Formula	Space group	Case	Functional	Result	observed
hexagonal MgZr5In3	P6_3/mcm	-	r2SCAN meta-GGA	density 6.86 g/cm³; energy above competing phases 8 meV/atom; cohesive energy 4.48 eV/atom; states at Fermi level 0.74 per eV per atom	-
trigonal ordered Hg0.8Cd0.2Te	P3m1	-	r²SCAN+rVV10	density 7.42 g/cm³; energy above competing phases 8 meV/atom; cohesive energy 1.91 eV/atom	-
breyite (CaSiO3)	P-1	-	r²SCAN+rVV10	density 3.12 g/cm³; energy above competing phases 8 meV/atom; cohesive energy 6.43 eV/atom	density 2.905 g/cm³ (wollastonite, triclinic)
monoclinic Ti5CO2N2	C2/m	-	r2SCAN meta-GGA	density 5.31 g/cm³; energy above competing phases 25 meV/atom; cohesive energy 6.73 eV/atom; states at Fermi level 0.43 per eV per atom	-
cuprokalininite (copper thiochromite)	-	-	r2SCAN meta-GGA	density 4.13 g/cm³; energy above competing phases -61 meV/atom; cohesive energy 4.13 eV/atom; states at Fermi level 0.28 per eV per atom	-
cubic Sc3Ga5O12	Ia-3d	-	r2SCAN meta-GGA	density 5.26 g/cm³; energy above competing phases 51 meV/atom; cohesive energy 5.72 eV/atom	-
tetragonal Zr2CoCuSn2	I-42d	-	r2SCAN meta-GGA	density 7.76 g/cm³; energy above competing phases -81 meV/atom; cohesive energy 4.95 eV/atom	-
PrGa5	Immm	no spin	r2SCAN meta-GGA	density 6.73 g/cm³; states at Fermi level 0.259 per eV per atom	-
orthorhombic AgMg2InSe4	Pmn2_1	-	r²SCAN+rVV10	density 4.54 g/cm³; energy above competing phases 18 meV/atom; cohesive energy 3.50 eV/atom	-
orthorhombic ScGeTe4	Cmc2_1	-	r²SCAN0	density 5.61 g/cm³; energy above competing phases 113 meV/atom	-
trigonal Te	P3121	no spin	rev-vdW-DF2	density 6.33 g/cm³; states at Fermi level 0.002 per eV per atom	Te (hexagonal (trigonal symmetry), P3121): density 6.24 g/cm³ (298 K)
orthorhombic YNiAl5	Cmcm	-	r2SCAN meta-GGA	density 3.62 g/cm³; energy above competing phases 239 meV/atom; cohesive energy 4.10 eV/atom; states at Fermi level 0.50 per eV per atom	-